Relaxed structures from a DFT study of these cases:
- N on O's site with added H near the interface of amorphous Al2O3 on bixbyite In2O3(001)
- N on O's site near the interface of amorphous Al2O3 on bixbyite In2O3(001)

They can include metastable forms and reference structures, such as a clean host or a free molecule. Learned potentials proposed many of the starting structures, and made any amorphous part.

A periodic cell (Al44HIn48NO137, charge +6), relaxed in r2SCAN:
231
Lattice="10.1571 0 0 0 10.1571 0 0 0 26.5713" pbc="T T T"
O 6.534 3.998 0.173
O 2.02 4.606 0.345
O 3.902 9.459 0.26
In 0.015 5.06 0.746
In 2.695 7.807 0.736
In 0.168 9.794 0.929
In 7.924 2.677 1.039
In 7.489 7.745 1.023
In 5.32 0.542 1.126
In 5.23 5.368 1.118
In 2.7 2.757 1.169
O 9.323 1.2 2.031
O 0.945 6.369 2.144
O 6.25 9.083 2.1
O 3.911 6.809 2.191
O 1.67 9.092 2.306
O 8.832 4.124 2.392
O 8.967 8.64 2.376
O 3.721 1.256 2.498
O 4.218 4.08 2.477
O 6.703 6.309 2.465
O 6.572 1.706 2.571
O 1.603 3.424 2.866
In 2.509 5.305 2.977
In 7.805 0.073 3.228
In 9.981 2.627 3.521
In 5.463 7.74 3.549
In 0.342 7.794 3.486
In 5.008 2.529 3.632
In 2.62 0.067 3.799
In 7.846 5.226 3.872
O 1.267 1.496 4.739
O 3.983 8.746 4.722
O 8.739 1.201 4.788
O 6.352 3.66 4.82
O 9.173 6.745 4.771
O 6.771 9.165 4.819
O 2.039 5.974 4.972
O 1.177 8.973 5.093
O 9.194 3.975 5.172
O 6.367 6.472 5.176
O 4.071 1.461 5.275
H 3.114 5.58 6.038
In 0.062 0.367 6.132
In 2.441 2.478 6.111
In 7.849 2.597 6.098
In 0.161 5.494 6.142
In 2.599 7.793 6.094
In 7.797 7.76 6.138
In 5.237 9.935 6.145
In 5.585 4.949 6.258
O 3.77 5.771 6.811
O 6.456 1.259 7.118
O 1.358 3.947 7.181
O 9.185 9.038 7.165
O 1.655 1.143 7.539
O 4.271 3.127 7.524
O 6.946 4.084 7.539
O 8.74 6.296 7.524
O 1.295 6.83 7.547
O 3.654 9.014 7.512
O 9.114 1.668 7.627
O 6.404 8.692 7.588
In 7.801 0.038 8.419
N 3.621 3.358 8.612
In 2.412 5.395 8.616
In 0.445 2.643 8.813
In 6.14 2.578 8.771
In 9.907 7.729 8.775
In 4.981 7.99 8.951
In 2.505 10.113 9.005
In 7.831 5.265 9.16
O 3.912 2.535 9.523
O 3.67 6.534 9.831
O 9.052 3.581 9.88
O 6.444 6.825 9.883
O 1.316 8.645 9.897
O 6.735 1.086 10.021
O 8.769 9.171 9.96
O 1.55 4.162 10.055
O 1.402 1.331 10.317
O 6.404 4.037 10.286
O 9.211 6.408 10.347
O 4.063 9.435 10.281
In 5.288 5.592 11.338
In 7.829 2.709 11.414
In 0.085 4.908 11.447
In 7.788 7.758 11.403
In 2.682 7.861 11.386
In 0.151 9.983 11.384
In 2.553 2.722 11.524
In 5.229 0.479 11.575
O 4.091 4.062 12.135
O 1.252 6.476 12.338
O 6.325 9.074 12.287
O 9.23 1.372 12.382
O 6.829 6.315 12.635
O 4.073 6.901 12.632
O 6.437 1.831 12.672
O 8.735 4.125 12.717
O 9.156 8.749 12.693
O 1.736 9.255 12.661
O 3.642 1.354 12.775
O 1.31 3.714 12.853
In 2.726 5.344 13.441
In 7.745 0.112 13.518
In 4.941 2.8 13.934
In 0.458 7.709 13.937
In 5.51 7.739 14.029
In 9.97 2.766 14.065
In 7.873 5.332 14.271
In 2.526 0.115 14.366
O 3.818 4.31 14.816
O 8.915 7.014 14.921
O 6.984 8.968 14.917
O 4.167 9.107 14.965
O 1.07 1.487 15.133
O 6.71 3.601 15.105
O 8.684 1.174 15.206
O 5.815 1.268 15.16
O 2.078 6.409 15.206
O 6.067 6.138 15.289
O 9.345 4.218 15.427
O 1.089 9.018 15.44
Al 7.247 2.031 15.819
Al 8.02 8.116 16.002
Al 4.78 0.2 16.079
Al 10.149 0.221 16.165
O 3.344 1.23 16.25
Al 6.047 4.747 16.337
Al 3.116 4.942 16.342
O 1.632 3.946 16.453
Al 1.744 7.324 16.745
Al 1.922 2.159 16.81
Al 0.073 4.809 16.832
O 9.135 9.107 16.96
O 4.63 4.083 17.15
O 0.185 6.542 17.272
O 7.501 4.886 17.411
O 7.048 7.619 17.361
O 5.649 9.986 17.52
O 0.622 1.145 17.582
O 7.319 2.119 17.561
O 3.046 6.246 17.583
O 1.458 8.593 17.993
O 9.808 3.984 18.427
Al 7.488 6.321 18.428
Al 9.861 8.154 18.382
O 2.432 2.846 18.535
Al 8.042 3.483 18.483
Al 5.882 8.432 18.495
Al 4.159 3.242 18.631
Al 6.526 0.88 18.713
O 4.191 8.223 18.943
Al 0.736 0.741 19.326
Al 3.802 6.431 19.314
O 5.962 6.524 19.258
Al 2.595 8.791 19.309
O 5.007 1.84 19.38
Al 1.114 3.603 19.524
O 8.796 6.979 19.453
O 6.84 9.448 19.569
O 9.753 9.536 19.65
O 6.912 3.964 19.728
O 4.206 4.609 19.718
O 2.439 0.314 19.788
O 7.716 1.499 20.005
O 2.195 7.27 20.107
O 0.294 2.202 20.263
Al 5.897 5.303 20.614
O 1.83 4.73 20.695
Al 8.225 9.896 20.651
Al 3.935 1.043 20.77
Al 6.511 2.586 20.915
O 4.371 6.347 21.217
Al 8.497 6.846 21.253
Al 1.523 6.34 21.425
Al 3.632 4.264 21.53
O 3.103 2.46 21.563
O 5.557 1.227 21.719
Al 9.339 2.313 21.687
O 7.239 5.746 21.733
O 5.447 3.942 21.794
O 7.85 8.432 21.781
O 3.728 9.496 21.768
O 9.142 0.57 22.045
O 9.988 6.179 21.981
O 7.8 3.009 22.092
Al 3.974 7.741 22.19
O 0.239 3.394 22.68
O 2.336 7.295 22.742
O 1.476 0.972 23
Al 1.946 2.832 22.972
Al 6.89 4.241 23.054
O 2.866 4.481 23.161
Al 2.921 10.156 23.175
Al 6.893 8.349 23.295
Al 10.154 0.053 23.374
Al 9.928 4.989 23.381
Al 5.697 1.21 23.455
O 5.179 7.779 23.517
O 0.097 8.535 23.902
O 6.853 10.045 23.965
O 4.077 0.935 24.12
O 8.38 4.719 24.13
O 6.158 2.74 24.164
O 6.026 5.372 24.164
O 7.891 7.403 24.377
Al 1.714 7.645 24.422
O 0.843 5.823 24.576
O 2.49 9.29 24.611
O 9.496 0.998 24.795
O 1.78 3.032 24.784
Al 4.839 6.477 24.854
Al 2.446 4.803 25.053
Al 7.444 5.832 25.18
Al 7.901 0.346 25.316
O 3.119 6.787 25.332
Al 9.403 7.78 25.313
Al 0.482 2.167 25.554
Al 5.333 3.252 25.611
Al 3.208 0.455 25.688
O 4.219 4.64 25.695
O 6.018 6.781 26.263
O 0.833 8.027 26.294
O 8.568 9.132 26.261
O 6.955 1.177 26.484
O 4.237 2.002 26.451
O 9.634 3.202 26.507
O 8.733 6.359 26.458
O 1.592 1.095 26.563

A periodic cell (Al44HIn48NO137, charge +6), relaxed in r2SCAN:
231
Lattice="10.1571 0 0 0 10.1571 0 0 0 26.5713" pbc="T T T"
O 6.499 4.054 0.133
O 3.95 9.33 0.226
In 10.118 4.992 0.829
In 2.663 7.756 0.815
In 0.21 9.801 0.934
In 2.941 2.69 1.006
In 7.92 2.681 1.035
In 5.373 0.466 1.12
In 7.58 7.73 1.083
In 5.228 5.384 1.189
O 1.384 3.658 1.871
O 1.145 6.375 1.881
O 9.387 1.252 1.991
O 6.342 9.076 2.109
O 3.952 6.772 2.226
O 1.724 9.09 2.278
O 8.808 4.147 2.394
O 9.091 8.636 2.383
O 3.767 1.236 2.458
O 4.176 4.013 2.476
O 6.738 6.296 2.455
O 6.595 1.713 2.555
In 2.503 5.229 3.064
In 7.903 0.112 3.218
In 0.01 2.78 3.444
In 0.507 7.751 3.512
In 5.518 7.758 3.563
In 5.043 2.504 3.66
In 2.681 0.039 3.8
In 7.813 5.233 3.932
O 1.268 1.454 4.527
O 1.583 4.063 4.555
O 1.923 6.543 4.646
O 8.741 1.306 4.746
O 9.208 6.749 4.707
O 4.089 8.797 4.716
O 6.868 9.199 4.799
O 6.252 3.73 4.867
O 6.391 6.505 5.148
O 1.285 9.068 5.147
O 9.105 4.032 5.171
O 4.046 1.474 5.271
In 2.367 2.691 5.836
In 0.355 5.446 5.933
In 0.032 0.385 5.991
In 7.849 2.662 6.092
In 2.728 7.758 6.111
In 7.858 7.756 6.115
In 5.316 9.972 6.117
In 5.504 5.079 6.307
H 2.545 0.409 6.79
O 6.511 1.302 7.112
O 9.206 9.082 7.13
O 1.914 1.001 7.248
O 4.061 6.226 7.208
O 1.372 3.931 7.296
O 4.269 3.218 7.45
O 6.916 4.126 7.53
O 8.737 6.328 7.505
O 1.301 6.799 7.469
O 3.649 9.153 7.487
O 9.249 1.682 7.58
O 6.41 8.71 7.553
In 7.818 0.044 8.383
N 3.632 3.401 8.523
In 2.447 5.453 8.594
In 9.919 7.718 8.704
In 6.161 2.617 8.761
In 0.391 2.792 8.83
In 4.91 7.828 8.761
In 7.804 5.322 9.125
In 2.533 10.113 9.069
O 3.892 2.549 9.407
O 9.003 3.644 9.893
O 6.409 6.84 9.858
O 1.3 8.651 9.874
O 8.768 9.177 9.923
O 6.753 1.114 9.999
O 3.618 6.539 9.951
O 1.562 4.222 10.081
O 1.392 1.38 10.179
O 6.376 4.059 10.288
O 9.203 6.442 10.335
O 4.086 9.379 10.263
In 5.261 5.627 11.329
In 0.114 9.994 11.327
In 7.8 2.742 11.412
In 0.068 4.959 11.448
In 7.756 7.779 11.352
In 2.689 7.882 11.398
In 5.232 0.467 11.518
In 2.545 2.765 11.483
O 4.09 4.07 12.128
O 9.23 1.394 12.344
O 6.319 9.086 12.287
O 1.235 6.505 12.372
O 6.819 6.337 12.62
O 1.704 9.3 12.62
O 3.624 1.361 12.711
O 6.424 1.819 12.657
O 8.729 4.14 12.717
O 4.055 6.912 12.679
O 9.124 8.772 12.662
O 1.301 3.724 12.84
In 2.718 5.35 13.438
In 7.73 0.121 13.496
In 4.926 2.799 13.895
In 0.41 7.75 13.901
In 9.962 2.776 14.042
In 5.505 7.755 14.017
In 2.515 0.128 14.332
In 7.858 5.346 14.253
O 3.807 4.292 14.805
O 8.903 7.023 14.918
O 6.97 8.987 14.918
O 4.149 9.126 14.949
O 1.057 1.487 15.116
O 6.7 3.607 15.084
O 8.671 1.178 15.188
O 5.794 1.284 15.158
O 2.108 6.372 15.243
O 6.062 6.153 15.287
O 9.328 4.218 15.419
O 1.079 9.015 15.415
Al 7.234 2.039 15.803
Al 7.999 8.12 15.993
Al 4.763 0.208 16.069
Al 10.133 0.219 16.142
O 3.328 1.233 16.252
Al 6.024 4.747 16.308
Al 3.091 4.957 16.316
O 1.616 3.941 16.453
Al 1.734 7.312 16.74
Al 1.901 2.156 16.788
Al 0.06 4.806 16.817
O 9.125 9.104 16.949
O 4.615 4.085 17.133
O 0.168 6.539 17.272
O 7.472 4.882 17.402
O 7.039 7.625 17.366
O 5.627 9.986 17.517
O 0.598 1.144 17.563
O 7.31 2.115 17.553
O 3.027 6.231 17.602
O 1.446 8.584 17.98
O 9.789 3.982 18.417
Al 7.467 6.314 18.418
Al 9.846 8.139 18.364
O 2.411 2.828 18.529
Al 8.022 3.491 18.466
Al 5.863 8.434 18.488
Al 4.139 3.223 18.59
Al 6.52 0.877 18.701
O 4.176 8.212 18.952
Al 0.721 0.736 19.301
Al 3.793 6.414 19.297
O 5.946 6.512 19.258
Al 2.574 8.777 19.301
O 5 1.837 19.368
Al 1.088 3.585 19.503
O 8.775 6.95 19.461
O 6.828 9.447 19.564
O 9.744 9.525 19.633
O 6.919 3.965 19.741
O 4.191 4.579 19.692
O 2.421 0.306 19.761
O 7.711 1.494 20.014
O 2.163 7.263 20.112
O 0.271 2.191 20.257
Al 5.88 5.292 20.611
Al 8.226 9.882 20.633
Al 3.922 1.021 20.735
O 1.806 4.702 20.693
Al 6.494 2.577 20.912
O 4.343 6.314 21.195
Al 8.457 6.803 21.257
Al 1.468 6.314 21.403
O 3.066 2.415 21.535
Al 3.604 4.214 21.455
O 5.538 1.206 21.708
Al 9.288 2.301 21.667
O 3.685 9.456 21.713
O 5.411 3.925 21.782
O 7.158 5.766 21.796
O 7.877 8.42 21.766
O 9.132 0.557 22.038
O 9.941 6.121 22
O 7.759 3.007 22.118
Al 3.928 7.712 22.14
O 0.207 3.353 22.696
O 2.31 7.216 22.736
O 1.466 0.944 23.04
Al 1.918 2.777 22.958
Al 6.792 4.236 23.079
O 2.915 4.391 23.109
Al 2.91 10.117 23.129
Al 6.935 8.362 23.267
Al 10.131 0.03 23.37
Al 5.689 1.195 23.447
Al 9.85 4.93 23.407
O 5.203 7.825 23.437
O 0.069 8.499 23.874
O 6.872 10.043 23.966
O 4.062 0.885 24.062
O 8.27 4.728 24.134
O 6.084 2.742 24.158
O 5.797 5.249 24.369
O 7.821 7.355 24.4
Al 1.701 7.605 24.427
O 2.569 9.179 24.543
O 0.859 5.724 24.585
O 9.505 0.979 24.793
O 1.752 3.093 24.809
Al 2.515 4.821 24.796
Al 4.917 6.733 24.833
O 3.178 6.617 25.237
Al 7.928 0.322 25.328
Al 7.359 5.767 25.274
Al 9.378 7.747 25.302
Al 3.267 0.331 25.645
Al 0.49 2.149 25.558
Al 5.255 3.337 25.576
O 3.767 4.299 26.133
O 0.881 7.983 26.196
O 5.997 6.824 26.3
O 8.604 9.101 26.259
O 4.373 1.818 26.352
O 9.586 3.251 26.392
O 1.648 1.032 26.462
O 7.024 1.147 26.513
O 8.728 6.326 26.462

A periodic cell (Al44HIn48NO137, charge +5, net moment 1 μB), relaxed in r2SCAN:
231
Lattice="10.1571 0 0 0 10.1571 0 0 0 26.5713" pbc="T T T"
O 6.515 3.96 0.197
O 2.002 4.572 0.317
O 3.902 9.444 0.258
In 0.014 5.023 0.789
In 2.687 7.793 0.757
In 7.525 7.724 1.037
In 0.18 9.778 0.968
In 5.314 0.531 1.133
In 7.915 2.657 1.06
In 5.232 5.357 1.12
In 2.7 2.75 1.17
O 9.324 1.195 2.053
O 0.986 6.408 2.07
O 6.276 9.075 2.083
O 3.923 6.792 2.183
O 1.689 9.094 2.325
O 8.797 4.126 2.415
O 9.005 8.619 2.4
O 3.702 1.262 2.48
O 4.191 4.069 2.469
O 6.703 6.298 2.451
O 6.559 1.696 2.585
O 1.536 3.459 2.809
In 2.499 5.309 2.979
In 7.817 0.06 3.233
In 0.401 7.75 3.534
In 5.47 7.737 3.535
In 4.991 2.526 3.639
In 9.956 2.646 3.554
In 2.617 0.086 3.833
In 7.79 5.224 3.907
O 3.994 8.729 4.681
O 8.703 1.232 4.801
O 1.258 1.566 4.768
O 9.123 6.766 4.761
O 6.762 9.18 4.807
O 6.256 3.696 4.868
O 1.868 6.109 4.852
O 1.213 9.007 5.115
O 4.029 1.404 5.221
O 9.145 3.993 5.197
O 6.346 6.461 5.155
In 0.041 0.374 6.109
In 7.767 2.632 6.109
In 0.129 5.535 6.129
In 2.674 7.71 6.052
In 7.758 7.771 6.127
In 5.204 9.949 6.119
In 2.469 2.487 6.163
In 5.456 5.021 6.319
O 6.366 1.299 7.128
O 1.308 4.002 7.231
O 4.069 6.295 7.164
O 9.138 9.073 7.153
O 4.155 3.299 7.335
O 1.565 1.185 7.544
O 8.713 6.328 7.527
O 1.252 6.888 7.503
O 3.6 9.134 7.457
O 9.031 1.691 7.619
O 6.89 4.112 7.561
O 6.372 8.716 7.56
In 7.723 0.073 8.384
In 2.503 5.505 8.436
N 3.618 3.518 8.593
In 0.381 2.65 8.727
In 5.963 2.635 8.75
In 9.884 7.771 8.747
In 4.862 7.858 8.738
In 2.526 0.04 8.976
In 7.798 5.285 9.136
O 3.821 2.434 9.345
O 6.373 6.835 9.832
O 9.154 3.661 9.915
O 3.568 6.613 9.904
O 1.268 8.745 9.874
O 8.695 9.204 9.933
O 6.726 1.181 10.005
O 1.643 4.512 10.132
O 1.323 1.417 10.298
O 6.408 4.053 10.31
O 9.152 6.459 10.346
O 4.041 9.456 10.251
H 2.462 4.68 10.678
In 5.223 5.641 11.273
In 7.7 7.785 11.341
In 0.077 10.004 11.321
In 7.791 2.718 11.375
In 2.668 7.926 11.359
In 5.24 0.491 11.489
In 10.155 4.971 11.475
In 2.516 2.563 11.595
O 3.751 4.239 11.793
O 6.286 9.097 12.293
O 9.166 1.373 12.374
O 1.198 6.512 12.373
O 6.774 6.323 12.615
O 9.088 8.769 12.65
O 1.685 9.313 12.624
O 6.379 1.854 12.674
O 8.681 4.113 12.72
O 4.031 6.929 12.653
O 3.674 1.325 12.825
O 1.243 3.679 12.8
In 2.692 5.341 13.39
In 7.688 0.107 13.522
In 0.371 7.769 13.864
In 9.958 2.725 14.041
In 5.5 7.696 14.016
In 4.949 2.649 14.088
In 7.837 5.307 14.247
In 2.541 0.055 14.358
O 3.793 4.21 14.701
O 8.917 6.968 14.903
O 6.993 8.899 14.906
O 4.169 9.061 14.992
O 1.096 1.445 15.109
O 6.719 3.536 15.149
O 8.722 1.123 15.206
O 5.914 1.15 15.204
O 6.054 6.075 15.288
O 2.224 6.317 15.25
O 9.328 4.165 15.415
O 1.094 8.963 15.403
Al 7.313 1.989 15.851
Al 8.038 8.074 15.999
Al 4.808 0.127 16.108
Al 0.018 0.18 16.145
O 3.412 1.244 16.195
Al 3.124 4.914 16.271
O 1.641 3.895 16.404
Al 6.089 4.712 16.366
Al 1.769 7.238 16.743
Al 1.951 2.13 16.774
Al 0.083 4.753 16.805
O 9.164 9.068 16.946
O 4.632 4.039 17.091
O 0.192 6.491 17.231
O 7.535 4.845 17.432
O 7.084 7.569 17.361
O 0.669 1.099 17.557
O 7.352 2.063 17.584
O 3.006 6.135 17.626
O 5.632 9.91 17.567
O 1.502 8.543 17.956
O 9.834 3.943 18.411
Al 7.578 6.292 18.437
Al 9.903 8.133 18.376
O 2.453 2.822 18.506
Al 8.071 3.431 18.506
Al 5.911 8.336 18.549
Al 4.18 3.218 18.602
Al 6.532 0.827 18.732
O 4.199 8.109 18.952
Al 0.771 0.725 19.312
Al 3.68 6.351 19.346
O 6.105 6.54 19.327
Al 2.623 8.758 19.293
O 5.017 1.808 19.359
Al 1.146 3.584 19.508
O 8.883 6.958 19.455
O 6.872 9.408 19.579
O 9.789 9.523 19.628
O 6.935 3.925 19.731
O 4.258 4.583 19.686
O 2.474 0.286 19.755
O 7.732 1.468 20.012
O 2.148 7.267 20.108
O 0.319 2.183 20.244
O 1.876 4.739 20.643
Al 5.937 5.291 20.611
Al 8.261 9.867 20.653
Al 3.956 1.027 20.762
Al 6.537 2.568 20.928
O 4.345 6.306 21.201
Al 8.522 6.819 21.257
Al 1.538 6.321 21.448
O 3.117 2.449 21.534
Al 3.667 4.248 21.526
O 5.571 1.213 21.714
Al 9.364 2.292 21.681
O 7.273 5.718 21.739
O 5.471 3.928 21.789
O 7.885 8.409 21.78
O 3.747 9.472 21.751
O 9.177 0.548 22.032
O 10.01 6.149 21.984
O 7.825 2.982 22.101
Al 3.998 7.715 22.193
O 0.266 3.388 22.64
O 2.358 7.287 22.743
O 1.498 0.954 22.97
Al 1.963 2.814 22.961
Al 6.923 4.233 23.063
O 2.873 4.461 23.138
Al 2.94 10.135 23.164
Al 6.917 8.325 23.295
Al 0.022 0.038 23.376
Al 9.953 4.967 23.387
Al 5.715 1.191 23.457
O 5.206 7.746 23.502
O 0.116 8.52 23.89
O 6.874 10.026 23.958
O 4.09 0.921 24.103
O 8.414 4.696 24.139
O 6.172 2.72 24.163
O 6.065 5.35 24.169
O 7.924 7.393 24.374
Al 1.736 7.635 24.434
O 0.873 5.814 24.559
O 2.504 9.284 24.6
O 9.505 0.991 24.779
O 1.766 3.016 24.762
Al 4.856 6.42 24.865
Al 2.447 4.789 25.063
Al 7.469 5.828 25.174
Al 7.916 0.331 25.322
O 3.139 6.78 25.333
Al 9.428 7.774 25.318
Al 0.481 2.157 25.566
Al 5.335 3.246 25.603
Al 3.215 0.445 25.687
O 4.22 4.631 25.679
O 6.044 6.758 26.26
O 0.856 8.034 26.272
O 8.591 9.122 26.266
O 4.234 1.986 26.431
O 6.962 1.151 26.49
O 9.621 3.178 26.519
O 8.76 6.345 26.456
O 1.592 1.081 26.558

A periodic cell (Al44HIn48NO137, charge +5, net moment 1 μB), relaxed in r2SCAN:
231
Lattice="10.1571 0 0 0 10.1571 0 0 0 26.5713" pbc="T T T"
O 6.511 3.948 0.213
O 2.001 4.572 0.335
O 3.902 9.438 0.261
In 2.692 7.779 0.741
In 0.007 5.029 0.777
In 7.523 7.718 1.039
In 0.181 9.771 0.961
In 5.318 0.52 1.133
In 7.916 2.651 1.068
In 5.223 5.35 1.114
In 2.699 2.739 1.179
O 9.33 1.182 2.054
O 0.963 6.381 2.093
O 6.276 9.064 2.095
O 3.914 6.78 2.18
O 1.693 9.068 2.319
O 8.805 4.102 2.444
O 9.01 8.616 2.398
O 3.711 1.245 2.484
O 4.197 4.063 2.483
O 6.704 6.282 2.453
O 6.577 1.68 2.588
O 1.563 3.429 2.848
In 2.494 5.295 2.983
In 7.827 0.049 3.242
In 5.478 7.712 3.533
In 0.405 7.751 3.531
In 5.014 2.518 3.628
In 9.973 2.612 3.553
In 2.662 0.005 3.817
In 7.777 5.195 3.914
O 1.28 1.468 4.742
O 9.092 6.771 4.734
O 4.011 8.662 4.708
O 8.72 1.223 4.816
O 6.784 9.16 4.815
O 6.278 3.691 4.869
O 1.875 6.102 4.869
O 4.114 1.299 5.178
O 6.34 6.45 5.166
O 1.236 8.935 5.156
O 9.193 3.973 5.252
In 0.057 0.328 6.127
In 2.555 2.284 6.129
In 7.76 2.609 6.131
In 0.12 5.655 6.107
In 2.716 7.647 6.114
In 7.754 7.763 6.147
In 5.244 9.896 6.146
In 5.447 5.027 6.335
H 0.316 3.409 6.389
O 1.073 3.732 6.938
O 6.376 1.289 7.153
O 4.125 3.328 7.166
O 9.162 9.037 7.177
O 4.079 6.273 7.277
O 8.718 6.322 7.522
O 3.632 9.091 7.484
O 1.601 1.119 7.569
O 9.082 1.672 7.625
O 6.874 4.101 7.566
O 1.294 6.747 7.589
O 6.406 8.706 7.589
In 7.754 0.072 8.425
N 3.549 3.557 8.387
In 2.545 5.518 8.713
In 5.976 2.631 8.785
In 9.905 7.747 8.782
In 4.914 7.846 8.801
In 0.411 2.591 8.859
In 2.542 10.128 9.015
O 3.832 2.555 9.217
In 7.804 5.266 9.15
O 9.056 3.6 9.896
O 6.433 6.835 9.866
O 1.319 8.659 9.902
O 6.704 1.149 10.014
O 1.54 4.176 9.963
O 3.67 6.579 10.05
O 8.753 9.205 9.957
O 1.407 1.333 10.335
O 6.394 4.057 10.317
O 9.196 6.421 10.337
O 4.082 9.406 10.265
In 2.601 2.75 11.439
In 7.804 2.724 11.399
In 0.089 4.921 11.414
In 5.294 5.633 11.362
In 7.766 7.778 11.373
In 2.718 7.921 11.441
In 0.144 9.989 11.373
In 5.235 0.472 11.539
O 4.096 4.075 12.116
O 1.248 6.49 12.347
O 6.324 9.085 12.3
O 9.22 1.381 12.369
O 6.84 6.34 12.644
O 3.645 1.365 12.742
O 6.437 1.824 12.676
O 8.742 4.135 12.707
O 4.071 6.912 12.722
O 9.146 8.753 12.682
O 1.719 9.284 12.677
O 1.324 3.708 12.787
In 2.718 5.341 13.433
In 7.744 0.119 13.507
In 4.941 2.797 13.914
In 0.446 7.726 13.926
In 9.982 2.776 14.025
In 5.516 7.753 14.052
In 7.882 5.339 14.261
In 2.53 0.139 14.364
O 3.81 4.293 14.804
O 8.921 7.019 14.929
O 6.991 8.983 14.928
O 4.162 9.126 14.977
O 1.072 1.509 15.127
O 6.721 3.606 15.098
O 8.69 1.176 15.2
O 5.811 1.282 15.17
O 2.1 6.395 15.227
O 6.077 6.139 15.298
O 9.364 4.22 15.41
O 1.084 9.034 15.427
Al 7.254 2.035 15.811
Al 8.027 8.124 16.004
Al 4.778 0.214 16.088
Al 10.148 0.231 16.154
O 3.342 1.241 16.259
Al 6.059 4.745 16.334
Al 3.121 4.952 16.329
O 1.639 3.953 16.459
Al 1.92 2.17 16.808
Al 0.077 4.81 16.825
Al 1.756 7.313 16.753
O 9.142 9.113 16.961
O 4.638 4.085 17.144
O 0.192 6.542 17.275
O 7.514 4.886 17.41
O 7.057 7.623 17.363
O 5.65 9.987 17.523
O 0.624 1.148 17.576
O 7.328 2.118 17.555
O 3.056 6.241 17.593
O 1.469 8.593 17.987
O 9.814 3.983 18.424
Al 7.497 6.321 18.426
Al 9.869 8.156 18.378
O 2.437 2.845 18.536
Al 8.048 3.481 18.482
Al 5.888 8.431 18.496
Al 4.165 3.243 18.625
Al 6.532 0.881 18.712
O 4.199 8.221 18.946
Al 0.745 0.742 19.32
Al 3.81 6.427 19.319
O 5.97 6.521 19.255
Al 2.602 8.788 19.308
O 5.01 1.836 19.376
O 8.804 6.983 19.45
Al 1.12 3.605 19.523
O 6.848 9.449 19.566
O 9.763 9.537 19.646
O 6.912 3.955 19.721
O 4.214 4.604 19.718
O 2.446 0.312 19.784
O 7.723 1.498 20.002
O 2.196 7.269 20.101
O 0.299 2.201 20.256
Al 5.91 5.301 20.616
O 1.84 4.731 20.692
Al 8.233 9.895 20.651
Al 3.945 1.04 20.769
Al 6.519 2.586 20.917
O 4.378 6.347 21.212
Al 8.504 6.844 21.252
Al 1.534 6.341 21.424
Al 3.641 4.255 21.532
O 3.109 2.453 21.558
O 5.566 1.225 21.718
Al 9.347 2.312 21.684
O 7.251 5.746 21.724
O 5.456 3.94 21.794
O 7.859 8.433 21.778
O 3.738 9.49 21.764
O 9.151 0.569 22.041
O 9.999 6.18 21.974
O 7.809 3.007 22.091
Al 3.989 7.736 22.198
O 0.251 3.396 22.662
O 2.349 7.291 22.738
O 1.482 0.964 22.99
Al 1.95 2.824 22.973
Al 6.905 4.244 23.058
O 2.876 4.464 23.163
Al 2.928 10.15 23.171
Al 6.901 8.34 23.295
Al 0.003 0.05 23.375
Al 9.944 4.988 23.375
Al 5.707 1.202 23.458
O 5.192 7.766 23.52
O 0.111 8.532 23.895
O 6.862 10.036 23.966
O 4.083 0.93 24.113
O 8.403 4.715 24.127
O 6.167 2.729 24.169
O 6.053 5.361 24.17
O 7.915 7.408 24.372
Al 1.729 7.637 24.423
O 0.86 5.823 24.563
O 2.504 9.282 24.604
O 9.496 0.994 24.791
O 1.763 3.021 24.778
Al 4.852 6.437 24.862
Al 2.447 4.79 25.066
Al 7.462 5.842 25.163
Al 7.909 0.33 25.326
O 3.13 6.775 25.331
Al 9.424 7.777 25.314
Al 0.477 2.156 25.57
Al 5.331 3.242 25.613
Al 3.215 0.442 25.691
O 4.219 4.629 25.7
O 6.039 6.762 26.264
O 0.849 8.029 26.28
O 8.586 9.12 26.27
O 4.233 1.98 26.442
O 6.96 1.148 26.498
O 9.62 3.178 26.53
O 8.751 6.345 26.452
O 1.589 1.078 26.564
